Relaxed structures from a DFT study of the aqueous equilibrium [Mn(H2O)6]³⁺ + C5H7O2⁻ ⇌ [Mn(C5H7O2)(H2O)4]²⁺ + 2 H2O; ligand, in any protonation state: acetylacetonate

They can include metastable forms and fragments. Learned potentials proposed many of the starting structures.

A dissolved species (5 C, 15 H, 1 Mn and 6 O atoms, charge +2, quintet), relaxed in B3LYP-D4 in a continuum of water:
27
pbc="F F F"
Mn -0.556 0.59 -0.89
C -1.057 -2.327 2.071
C -0.331 -1.314 1.246
O -1.048 -0.742 0.333
C 1.021 -1.027 1.459
C 1.738 -0.105 0.69
C 3.189 0.16 0.932
O 1.215 0.578 -0.277
H -0.405 -2.773 2.831
H -1.922 -1.843 2.553
H -1.452 -3.113 1.407
H 1.545 -1.557 2.252
H 3.325 1.231 1.154
H 3.751 -0.055 0.009
H 3.579 -0.447 1.758
O -0.006 1.992 -2.24
O -2.444 0.736 -1.631
O -1.221 2.178 0.518
O -0.188 -0.926 -2.47
H 0.76 2.548 -2.014
H -0.701 2.586 -2.577
H -2.778 -0.042 -2.112
H -3.134 0.986 -0.992
H -0.955 2.034 1.441
H -0.939 3.083 0.304
H -0.342 -0.655 -3.39
H -0.646 -1.776 -2.366

A dissolved species (5 C, 15 H, 1 Mn and 6 O atoms, charge +2, quintet), relaxed in B3LYP-D4 in a continuum of water:
27
pbc="F F F"
Mn 0.887 -0.655 0.288
C -2.915 -0.898 -1.453
C -1.722 -0.237 -0.841
O -0.763 -1.041 -0.516
C -1.669 1.147 -0.647
C -0.563 1.797 -0.089
C -0.536 3.28 0.094
O 0.506 1.182 0.304
H -3.695 -0.171 -1.708
H -2.598 -1.441 -2.358
H -3.312 -1.645 -0.748
H -2.524 1.747 -0.95
H -1.458 3.75 -0.267
H -0.392 3.506 1.163
H 0.332 3.692 -0.445
O 1.955 -0.471 -1.648
O 1.29 -2.631 0.252
O 0.099 -0.87 2.353
O 2.698 -0.302 1.153
H 2.645 -1.13 -1.833
H 2.365 0.392 -1.825
H 0.526 -3.235 0.299
H 1.951 -2.961 0.887
H 0.504 -1.548 2.918
H 0.089 -0.058 2.886
H 2.812 -0.604 2.072
H 3.486 -0.596 0.661

A dissolved species (5 C, 15 H, 1 Mn and 6 O atoms, charge +2, quintet), relaxed in B3LYP-D4 in a continuum of water:
27
pbc="F F F"
Mn -0.71 -0.008 0.884
C 3.066 -1.237 -0.448
C 1.727 -0.578 -0.525
O 1.008 -0.683 0.546
C 1.306 0.093 -1.678
C 0.055 0.709 -1.79
C -0.363 1.415 -3.038
O -0.825 0.716 -0.842
H 2.926 -2.309 -0.236
H 3.634 -1.111 -1.378
H 3.629 -0.809 0.397
H 1.981 0.134 -2.53
H 0.417 1.375 -3.808
H -1.291 0.956 -3.418
H -0.596 2.465 -2.794
O -0.643 -0.744 2.781
O -1.633 -1.941 0.302
O 0.153 1.853 1.739
O -2.547 0.753 1.237
H -0.696 -0.091 3.502
H -1.273 -1.454 2.999
H -2.526 -2.122 0.639
H -1.114 -2.74 0.491
H 0.965 1.751 2.263
H -0.439 2.403 2.278
H -3.139 0.851 0.471
H -3.073 0.355 1.954

A dissolved species (5 C, 15 H, 1 Mn and 6 O atoms, charge +2, quintet), relaxed in B3LYP-D4 in a continuum of water:
27
pbc="F F F"
Mn 1.131 0.265 -0.323
C -1.874 1.06 2.482
C -1.232 0.407 1.301
O -0.022 0.795 1.057
C -1.906 -0.551 0.536
C -1.331 -1.191 -0.567
C -2.076 -2.225 -1.348
O -0.133 -0.948 -0.99
H -2.895 0.694 2.642
H -1.885 2.151 2.326
H -1.261 0.865 3.376
H -2.922 -0.818 0.819
H -1.503 -3.167 -1.332
H -3.081 -2.391 -0.945
H -2.141 -1.902 -2.4
O 2.586 1.547 0.288
O 0.465 1.966 -1.589
O 2.103 -1.245 0.984
O 2.391 -0.331 -1.789
H 2.363 2.494 0.245
H 2.946 1.385 1.178
H -0.495 2.117 -1.591
H 0.725 1.93 -2.524
H 1.928 -1.153 1.935
H 3.065 -1.349 0.903
H 1.99 -0.715 -2.589
H 3.061 0.31 -2.086

A dissolved species (5 C, 15 H, 1 Mn and 6 O atoms, charge +2, quintet), relaxed in B3LYP-D4 in a continuum of water:
27
pbc="F F F"
Mn 0.963 0.451 -0.571
C -1.504 -2.931 -0.457
C -1.021 -1.566 -0.084
O 0.026 -1.165 -0.728
C -1.672 -0.797 0.886
C -1.264 0.493 1.239
C -1.994 1.291 2.271
O -0.244 1.091 0.712
H -1.743 -2.942 -1.533
H -0.689 -3.656 -0.298
H -2.385 -3.222 0.125
H -2.546 -1.218 1.38
H -1.298 1.537 3.089
H -2.858 0.746 2.668
H -2.321 2.243 1.824
O -0.157 1.425 -2.221
O 2.247 -0.223 -1.98
O 2.077 2.148 -0.481
O 2.332 -0.276 1.025
H -0.817 2.087 -1.958
H 0.363 1.84 -2.929
H 2.301 -1.188 -2.101
H 3.161 0.11 -1.948
H 2.447 2.369 0.393
H 1.647 2.956 -0.813
H 1.896 -0.745 1.756
H 3.054 -0.858 0.736

A dissolved species (5 C, 15 H, 1 Mn and 6 O atoms, charge +2, quintet), relaxed in B3LYP-D4 in a continuum of water:
27
pbc="F F F"
Mn -0.548 -0.425 0.903
C 2.029 2.689 -0.196
C 1.167 1.482 -0.39
O 0.604 1.038 0.687
C 0.999 0.896 -1.648
C 0.205 -0.235 -1.863
C 0.057 -0.842 -3.221
O -0.452 -0.837 -0.925
H 1.418 3.499 0.235
H 2.479 3.021 -1.139
H 2.818 2.451 0.535
H 1.514 1.338 -2.499
H 0.404 -1.888 -3.184
H -1.011 -0.864 -3.491
H 0.624 -0.288 -3.978
O -1.82 -1.987 1.196
O 1.097 -1.844 1.364
O -0.666 0.032 2.865
O -2.37 0.807 0.585
H -1.476 -2.736 1.715
H -2.698 -1.774 1.561
H 1.086 -2.265 2.24
H 1.223 -2.567 0.728
H 0.077 0.537 3.242
H -0.856 -0.696 3.483
H -2.962 0.917 1.347
H -2.942 0.542 -0.154

A dissolved species (5 C, 15 H, 1 Mn and 6 O atoms, charge +2, quintet), relaxed in B3LYP-D4 in a continuum of water:
27
pbc="F F F"
Mn -0.757 -0.356 0.771
C 0.833 -1.091 -3.033
C 0.689 -0.411 -1.71
O -0.229 -0.905 -0.944
C 1.496 0.674 -1.352
C 1.39 1.33 -0.121
C 2.275 2.482 0.231
O 0.537 1 0.794
H 1.622 -0.633 -3.642
H -0.13 -1.044 -3.568
H 1.059 -2.157 -2.865
H 2.243 1.021 -2.062
H 1.649 3.361 0.452
H 2.978 2.716 -0.577
H 2.829 2.239 1.153
O -2.323 0.96 -0.096
O -1.305 0.228 2.619
O -2.178 -1.812 0.815
O 0.585 -1.852 1.716
H -2.675 0.684 -0.959
H -3.101 1.148 0.455
H -1.13 1.157 2.856
H -2.216 0.03 2.9
H -3.104 -1.515 0.774
H -2.122 -2.457 1.543
H 0.717 -2.681 1.227
H 0.368 -2.117 2.625

A dissolved species with 12 outer waters (5 C, 39 H, 1 Mn and 18 O atoms, charge +2, quintet), relaxed in B3LYP-D4 in a continuum of water:
63
pbc="F F F"
Mn -0.015 0.494 -0.675
C -3.497 0.693 -3.041
C -2.303 1.206 -2.298
O -1.586 0.3 -1.731
C -2.015 2.576 -2.245
C -0.921 3.108 -1.556
C -0.668 4.582 -1.529
O -0.069 2.392 -0.896
H -4.074 1.505 -3.5
H -3.161 -0.012 -3.819
H -4.134 0.127 -2.343
H -2.678 3.263 -2.766
H -1.369 5.128 -2.172
H -0.767 4.941 -0.492
H 0.368 4.78 -1.845
O 1.289 0.252 -2.506
O 0.014 -1.446 -0.533
O -1.284 0.601 1.15
O 1.654 0.709 0.348
H 1.656 -0.663 -2.586
H 2.058 0.843 -2.53
H -0.827 -1.98 -0.409
H 0.818 -1.96 -0.198
H -0.92 0.132 1.942
H -1.533 1.519 1.447
H 1.624 0.936 1.323
H 2.47 0.148 0.2
O 2.358 -2.283 -2.642
H 2.073 -2.894 -3.339
H 2.194 -2.745 -1.798
O 0.821 -3.124 2.691
H 0.031 -3.675 2.435
H 1.244 -3.593 3.427
O -1.934 3.112 1.86
H -2.25 3.2 2.772
H -1.007 3.458 1.869
O -0.202 -0.678 3.299
H 0.176 -1.579 3.121
H -0.75 -0.767 4.093
O -1.331 -4.5 1.831
H -2.035 -4.606 2.488
H -1.718 -3.927 1.125
O 4.812 -1.055 -2.358
H 4.837 -0.252 -2.901
H 3.987 -1.522 -2.624
O 1.566 1.323 2.917
H 2.405 1.203 3.387
H 0.962 0.601 3.228
O 3.858 -0.72 0.14
H 4.538 -0.459 0.779
H 4.301 -0.765 -0.75
O 2.076 -2.801 0.272
H 2.798 -2.137 0.365
H 1.763 -3 1.188
O 0.731 3.675 1.61
H 1.066 2.939 2.164
H 0.696 3.293 0.712
O -3.646 -0.714 0.621
H -4.11 -0.841 1.462
H -2.841 -0.184 0.844
O -2.198 -2.822 -0.166
H -2.562 -3.223 -0.971
H -2.841 -2.111 0.109
